We ran DFT (PBEsol) on L12 TaIr<sub>3</sub> and found that its formation energy is -0.69 eV per atom.